Simulation summary

Cd5SSeTe3 (010) surface (Cm), d_slab = 6.7 Å by GGA-PBEsol → surface energy σ 0.31 J/m²
HfRhSn (P-62c), neutral Rh vacancy (10-fold site), 36-atom cell by HSE06 → average DOS within approximately ±0.4 eV of the Fermi level 0.249 states/eV per atom